Calculations on gaseous TeCl(NCO) (name: chloro(isocyanato)tellurium) with G0W0@ωB97X-D3(BJ)//ωB97X-D3(BJ) yield a binding energy of occupied level 1 (counted from the highest, with levels of like energy grouped) of 8.7 eV.

With G0W0@ωB97X-D3(BJ)//ωB97X-D3(BJ), we obtain for gaseous Ta(NEtMe) (name: (ethylmethylamido)tantalum) (remark: not checked against measurements) a binding energy of occupied level 1 (counted from the highest, with levels of like energy grouped) of 6.3 eV, a binding energy of occupied level 2 (counted from the highest, with levels of like energy grouped) of 6.4 eV, a binding energy of occupied level 3 (counted from the highest, with levels of like energy grouped) of 6.8 eV, a binding energy of occupied level 4 (counted from the highest, with levels of like energy grouped) of 7.2 eV, a binding energy of occupied level 5 (counted from the highest, with levels of like energy grouped) of 9.1 eV and a binding energy of occupied level 6 (counted from the highest, with levels of like energy grouped) of 11.6 eV.

With G0W0@ωB97X-D3(BJ)//ωB97X-D3(BJ), we obtain for gaseous MoHCl2 (name: dichlorohydridomolybdenum) (remark: not checked against measurements) a binding energy of occupied level 1 (counted from the highest, with levels of like energy grouped) of 9.1 eV, a binding energy of occupied level 2 (counted from the highest, with levels of like energy grouped) of 9.6 eV, a binding energy of occupied level 3 (counted from the highest, with levels of like energy grouped) of 9.9 eV, a binding energy of occupied level 4 (counted from the highest, with levels of like energy grouped) of 11.9 eV, a binding energy of occupied level 5 (counted from the highest, with levels of like energy grouped) of 12.1 eV and a binding energy of occupied level 6 (counted from the highest, with levels of like energy grouped) of 12.3 eV.

With G0W0@ωB97X-D3(BJ)//ωB97X-D3(BJ), we obtain for gaseous MoHF (name: fluorohydridomolybdenum) (remark: not checked against measurements) a binding energy of occupied level 1 (counted from the highest, with levels of like energy grouped) of 8.7 eV, a binding energy of occupied level 2 (counted from the highest, with levels of like energy grouped) of 9.0 eV, a binding energy of occupied level 3 (counted from the highest, with levels of like energy grouped) of 9.5 eV, a binding energy of occupied level 4 (counted from the highest, with levels of like energy grouped) of 11.0 eV, a binding energy of occupied level 5 (counted from the highest, with levels of like energy grouped) of 11.5 eV and a binding energy of occupied level 6 (counted from the highest, with levels of like energy grouped) of 14.0 eV.

Calculations on gaseous MgH(NHMe) (name: hydrido(methylamido)magnesium) with G0W0@ωB97X-D3(BJ)//ωB97X-D3(BJ) yield a binding energy of occupied level 1 (counted from the highest, with levels of like energy grouped) of 8.2 eV.

Calculations on gaseous P(CF3)2 (name: bis(trifluoromethyl)phosphorus) with G0W0@ωB97X-D3(BJ)//ωB97X-D3(BJ) (remark: not checked against measurements) yield a binding energy of occupied level 1 (counted from the highest, with levels of like energy grouped) of 10.9 eV, a binding energy of occupied level 2 (counted from the highest, with levels of like energy grouped) of 12.0 eV, a binding energy of occupied level 3 (counted from the highest, with levels of like energy grouped) of 12.4 eV, a binding energy of occupied level 4 (counted from the highest, with levels of like energy grouped) of 13.4 eV, a binding energy of occupied level 5 (counted from the highest, with levels of like energy grouped) of 15.7 eV and a binding energy of occupied level 6 (counted from the highest, with levels of like energy grouped) of 16.1 eV.

With G0W0@ωB97X-D3(BJ)//ωB97X-D3(BJ), we obtain for gaseous VI (name: vanadium monoiodide) (remark: not checked against measurements) a binding energy of occupied level 1 (counted from the highest, with levels of like energy grouped) of 7.4 eV, a binding energy of occupied level 2 (counted from the highest, with levels of like energy grouped) of 8.1 eV, a binding energy of occupied level 3 (counted from the highest, with levels of like energy grouped) of 9.0 eV, a binding energy of occupied level 4 (counted from the highest, with levels of like energy grouped) of 9.3 eV, a binding energy of occupied level 5 (counted from the highest, with levels of like energy grouped) of 9.6 eV and a binding energy of occupied level 6 (counted from the highest, with levels of like energy grouped) of 9.9 eV.

Calculations on gaseous SnF2Br (name: bromodifluorotin) with G0W0@ωB97X-D3(BJ)//ωB97X-D3(BJ) (remark: not checked against measurements) yield a binding energy of occupied level 1 (counted from the highest, with levels of like energy grouped) of 10.4 eV, a binding energy of occupied level 2 (counted from the highest, with levels of like energy grouped) of 11.7 eV, a binding energy of occupied level 3 (counted from the highest, with levels of like energy grouped) of 11.9 eV, a binding energy of occupied level 4 (counted from the highest, with levels of like energy grouped) of 13.3 eV, a binding energy of occupied level 5 (counted from the highest, with levels of like energy grouped) of 13.9 eV and a binding energy of occupied level 6 (counted from the highest, with levels of like energy grouped) of 14.5 eV.

With G0W0@ωB97X-D3(BJ)//ωB97X-D3(BJ), we obtain for gaseous WS (name: tungsten monosulfide) (remark: not checked against measurements; a ground state's spin is unsure) a binding energy of occupied level 1 (counted from the highest, with levels of like energy grouped) of 7.0 eV, a binding energy of occupied level 2 (counted from the highest, with levels of like energy grouped) of 8.3 eV, a binding energy of occupied level 3 (counted from the highest, with levels of like energy grouped) of 8.6 eV, a binding energy of occupied level 4 (counted from the highest, with levels of like energy grouped) of 10.8 eV, a binding energy of occupied level 5 (counted from the highest, with levels of like energy grouped) of 10.9 eV and a binding energy of occupied level 6 (counted from the highest, with levels of like energy grouped) of 11.8 eV.

With G0W0@ωB97X-D3(BJ)//ωB97X-D3(BJ), we obtain for gaseous AsH2(tBu) (name: (tert-butyl)arsine) a binding energy of occupied level 1 (counted from the highest, with levels of like energy grouped) of 9.2 eV, a binding energy of occupied level 2 (counted from the highest, with levels of like energy grouped) of 10.8 eV, a binding energy of occupied level 3 (counted from the highest, with levels of like energy grouped) of 12.0 eV, a binding energy of occupied level 4 (counted from the highest, with levels of like energy grouped) of 12.5 eV, a binding energy of occupied level 5 (counted from the highest, with levels of like energy grouped) of 13.3 eV and a binding energy of occupied level 6 (counted from the highest, with levels of like energy grouped) of 14.0 eV.

Calculations on gaseous Nb(tBu)F4 (name: (tert-butyl)tetrafluoroniobium) with G0W0@ωB97X-D3(BJ)//ωB97X-D3(BJ) (remark: not checked against measurements) yield a binding energy of occupied level 1 (counted from the highest, with levels of like energy grouped) of 10.2 eV, a binding energy of occupied level 2 (counted from the highest, with levels of like energy grouped) of 12.6 eV, a binding energy of occupied level 3 (counted from the highest, with levels of like energy grouped) of 13.8 eV, a binding energy of occupied level 4 (counted from the highest, with levels of like energy grouped) of 14.0 eV, a binding energy of occupied level 5 (counted from the highest, with levels of like energy grouped) of 14.2 eV and a binding energy of occupied level 6 (counted from the highest, with levels of like energy grouped) of 14.6 eV.

With G0W0@ωB97X-D3(BJ)//ωB97X-D3(BJ), we obtain for gaseous LaMe2 (name: dimethyllanthanum) (remark: not checked against measurements) a binding energy of occupied level 1 (counted from the highest, with levels of like energy grouped) of 5.4 eV, a binding energy of occupied level 2 (counted from the highest, with levels of like energy grouped) of 8.5 eV, a binding energy of occupied level 3 (counted from the highest, with levels of like energy grouped) of 12.9 eV, a binding energy of occupied level 4 (counted from the highest, with levels of like energy grouped) of 20.5 eV and a binding energy of occupied level 5 (counted from the highest, with levels of like energy grouped) of 25.4 eV.

Calculations on gaseous B(AsH3) (name: (arsine)boron) with G0W0@ωB97X-D3(BJ)//ωB97X-D3(BJ) (remark: not checked against measurements) yield a binding energy of occupied level 1 (counted from the highest, with levels of like energy grouped) of 7.0 eV, a binding energy of occupied level 2 (counted from the highest, with levels of like energy grouped) of 8.8 eV, a binding energy of occupied level 3 (counted from the highest, with levels of like energy grouped) of 9.4 eV, a binding energy of occupied level 4 (counted from the highest, with levels of like energy grouped) of 13.5 eV, a binding energy of occupied level 5 (counted from the highest, with levels of like energy grouped) of 14.0 eV and a binding energy of occupied level 6 (counted from the highest, with levels of like energy grouped) of 14.3 eV.

Calculations on gaseous SbCl3(OMe2) (name: trichloro(dimethyl ether)antimony) with G0W0@ωB97X-D3(BJ)//ωB97X-D3(BJ) yield a binding energy of occupied level 1 (counted from the highest, with levels of like energy grouped) of 10.1 eV.

With G0W0@ωB97X-D3(BJ)//ωB97X-D3(BJ), we obtain for gaseous TaH2Cl2 (name: dichlorodihydridotantalum) (remark: not checked against measurements) a binding energy of occupied level 1 (counted from the highest, with levels of like energy grouped) of 7.8 eV, a binding energy of occupied level 2 (counted from the highest, with levels of like energy grouped) of 11.5 eV, a binding energy of occupied level 3 (counted from the highest, with levels of like energy grouped) of 12.0 eV, a binding energy of occupied level 4 (counted from the highest, with levels of like energy grouped) of 12.3 eV, a binding energy of occupied level 5 (counted from the highest, with levels of like energy grouped) of 12.8 eV and a binding energy of occupied level 6 (counted from the highest, with levels of like energy grouped) of 13.1 eV.

With G0W0@ωB97X-D3(BJ)//ωB97X-D3(BJ), we obtain for gaseous La(OH)(OEt)2 (name: diethoxo(hydroxo)lanthanum) (remark: not checked against measurements) a binding energy of occupied level 1 (counted from the highest, with levels of like energy grouped) of 9.4 eV, a binding energy of occupied level 2 (counted from the highest, with levels of like energy grouped) of 9.6 eV, a binding energy of occupied level 3 (counted from the highest, with levels of like energy grouped) of 10.5 eV, a binding energy of occupied level 4 (counted from the highest, with levels of like energy grouped) of 12.7 eV, a binding energy of occupied level 5 (counted from the highest, with levels of like energy grouped) of 13.0 eV and a binding energy of occupied level 6 (counted from the highest, with levels of like energy grouped) of 13.4 eV.

With G0W0@ωB97X-D3(BJ)//ωB97X-D3(BJ), we obtain for gaseous GeCl2(CO) (name: carbonyldichlorogermanium) a binding energy of occupied level 1 (counted from the highest, with levels of like energy grouped) of 10.2 eV, a binding energy of occupied level 2 (counted from the highest, with levels of like energy grouped) of 11.2 eV, a binding energy of occupied level 3 (counted from the highest, with levels of like energy grouped) of 11.6 eV, a binding energy of occupied level 4 (counted from the highest, with levels of like energy grouped) of 12.0 eV, a binding energy of occupied level 5 (counted from the highest, with levels of like energy grouped) of 12.5 eV and a binding energy of occupied level 6 (counted from the highest, with levels of like energy grouped) of 13.2 eV.

With G0W0@ωB97X-D3(BJ)//ωB97X-D3(BJ), we obtain for gaseous Ti(OH)4 (name: tetrahydroxotitanium) (remark: not checked against measurements) a binding energy of occupied level 1 (counted from the highest, with levels of like energy grouped) of 11.6 eV, a binding energy of occupied level 2 (counted from the highest, with levels of like energy grouped) of 12.3 eV, a binding energy of occupied level 3 (counted from the highest, with levels of like energy grouped) of 12.7 eV, a binding energy of occupied level 4 (counted from the highest, with levels of like energy grouped) of 13.0 eV, a binding energy of occupied level 5 (counted from the highest, with levels of like energy grouped) of 16.7 eV and a binding energy of occupied level 6 (counted from the highest, with levels of like energy grouped) of 30.3 eV.

With G0W0@ωB97X-D3(BJ)//ωB97X-D3(BJ), we obtain for gaseous AsBr3 (name: arsenic tribromide) a binding energy of occupied level 1 (counted from the highest, with levels of like energy grouped) of 10.1 eV, a binding energy of occupied level 2 (counted from the highest, with levels of like energy grouped) of 10.7 eV, a binding energy of occupied level 3 (counted from the highest, with levels of like energy grouped) of 11.6 eV, a binding energy of occupied level 4 (counted from the highest, with levels of like energy grouped) of 12.9 eV, a binding energy of occupied level 5 (counted from the highest, with levels of like energy grouped) of 13.7 eV and a binding energy of occupied level 6 (counted from the highest, with levels of like energy grouped) of 19.4 eV.

Calculations on gaseous NbF5(NCMe) (name: (acetonitrile)pentafluoroniobium) with G0W0@ωB97X-D3(BJ)//ωB97X-D3(BJ) (remark: not checked against measurements) yield a binding energy of occupied level 1 (counted from the highest, with levels of like energy grouped) of 13.7 eV, a binding energy of occupied level 2 (counted from the highest, with levels of like energy grouped) of 14.0 eV, a binding energy of occupied level 3 (counted from the highest, with levels of like energy grouped) of 14.3 eV, a binding energy of occupied level 4 (counted from the highest, with levels of like energy grouped) of 14.6 eV, a binding energy of occupied level 5 (counted from the highest, with levels of like energy grouped) of 15.0 eV and a binding energy of occupied level 6 (counted from the highest, with levels of like energy grouped) of 15.7 eV.

With G0W0@ωB97X-D3(BJ)//ωB97X-D3(BJ), we obtain for gaseous LaH(NHMe)2 (name: hydridobis(methylamido)lanthanum) (remark: not checked against measurements) a binding energy of occupied level 1 (counted from the highest, with levels of like energy grouped) of 8.1 eV, a binding energy of occupied level 2 (counted from the highest, with levels of like energy grouped) of 8.2 eV, a binding energy of occupied level 3 (counted from the highest, with levels of like energy grouped) of 8.5 eV, a binding energy of occupied level 4 (counted from the highest, with levels of like energy grouped) of 10.6 eV, a binding energy of occupied level 5 (counted from the highest, with levels of like energy grouped) of 13.6 eV and a binding energy of occupied level 6 (counted from the highest, with levels of like energy grouped) of 14.5 eV.

Calculations on gaseous Ru(CO)(NH3) (name: ammine(carbonyl)ruthenium) with G0W0@ωB97X-D3(BJ)//ωB97X-D3(BJ) (remark: not checked against measurements) yield a binding energy of occupied level 1 (counted from the highest, with levels of like energy grouped) of 6.4 eV, a binding energy of occupied level 2 (counted from the highest, with levels of like energy grouped) of 6.7 eV, a binding energy of occupied level 3 (counted from the highest, with levels of like energy grouped) of 7.1 eV, a binding energy of occupied level 4 (counted from the highest, with levels of like energy grouped) of 7.3 eV, a binding energy of occupied level 5 (counted from the highest, with levels of like energy grouped) of 7.8 eV and a binding energy of occupied level 6 (counted from the highest, with levels of like energy grouped) of 8.0 eV.

Calculations on gaseous CuEt (name: ethylcopper) with G0W0@ωB97X-D3(BJ)//ωB97X-D3(BJ) (remark: not checked against measurements) yield a binding energy of occupied level 1 (counted from the highest, with levels of like energy grouped) of 8.2 eV, a binding energy of occupied level 2 (counted from the highest, with levels of like energy grouped) of 9.8 eV, a binding energy of occupied level 3 (counted from the highest, with levels of like energy grouped) of 10.3 eV, a binding energy of occupied level 4 (counted from the highest, with levels of like energy grouped) of 12.1 eV, a binding energy of occupied level 5 (counted from the highest, with levels of like energy grouped) of 12.5 eV and a binding energy of occupied level 6 (counted from the highest, with levels of like energy grouped) of 14.0 eV.

Calculations on gaseous ZrH2F2 (name: difluorodihydridozirconium) with G0W0@ωB97X-D3(BJ)//ωB97X-D3(BJ) (remark: not checked against measurements) yield a binding energy of occupied level 1 (counted from the highest, with levels of like energy grouped) of 11.3 eV, a binding energy of occupied level 2 (counted from the highest, with levels of like energy grouped) of 11.7 eV, a binding energy of occupied level 3 (counted from the highest, with levels of like energy grouped) of 15.2 eV, a binding energy of occupied level 4 (counted from the highest, with levels of like energy grouped) of 15.6 eV, a binding energy of occupied level 5 (counted from the highest, with levels of like energy grouped) of 16.2 eV and a binding energy of occupied level 6 (counted from the highest, with levels of like energy grouped) of 35.5 eV.